DFT results

## Ba2TeF2 [I4/mmm], (116)-oriented surface
r2SCAN+rVV10 results
surface energy per unit area: 0.6 J m⁻²

## AlB2P3 [Imm2]
AFQMC on cohesion (with the RPA's size correction) results
E_coh (AFQMC): 4.76 eV atom⁻¹
proportion of the cohesion energy arising from correlation effects: 38 %

## SnSr3OS4 [Cmc21]
DFT (r2SCAN) results
formation energy per atom: -2.0 eV atom⁻¹

## Ga2MoSe6 [P1]
r2SCAN+rVV10 results
theoretical min. direct gap: 1.26 eV

## SrK2Si4 [Ima2]
hybrid DFT (HSE06) results
theoretical band gap: 1.7 eV

## BiAlMnSc2 [P1]
r2SCAN+rVV10 results
maximum local magnetic moment: 3.73 μ_B
saturation magnetization: 0.00 T
spin polarization ratio at the Fermi energy (absolute value): 0.00 %

## AgNaF2 [R-3m]
DD-r2SCANH with spin-orbit coupling results
DD-r2SCANH minimum direct gap minus fundamental gap: 0.37 eV

## szomolnokite (FeSO4·H2O), start: r²SCAN
G0W0 from r2SCAN results
G0W0 quasiparticle band gap (r2SCAN starting point): 4.97 eV
minimum direct quasiparticle gap within a single spin channel (G_0W_0, r²SCAN starting point): 4.98 eV
exchange splitting of the conduction band minimum from G0W0 on top of r2SCAN: 0.00 eV
VBM spin splitting from G0W0 with an r2SCAN starting point: 0.00 eV

## Ti5O8 [R3]
r2SCAN+U results
density: 4.19 g/cc
E_hull (compound itself excluded from the hull): 28 meV atom⁻¹

## Mg3SnP2Se2 [Pnma]
r2SCAN+rVV10 results
total magnetic moment per atom: 0.0 μ_B/atom

## CaPtH6 [R-3m]
DFT (r2SCAN) results
remark: the crystal is unstable
H2 release energy: 0.17 eV per molecule

## Zn3Mn4Hf2C3 [Cmcm]
DFT-PBEsol results
density: 9.74 g/cc
E_hull (compound itself excluded from the hull): -8 meV atom⁻¹
D(E_F): 0.54 per eV per atom